DFT results

Calculations on strontium metagermanate (SrGeO<sub>3</sub>) in Pm-3m with B3LYP (remark: of the electrons alone, at long wavelengths) yield a refractive index of 2.04 and an optical anisotropy Δn of 0.000.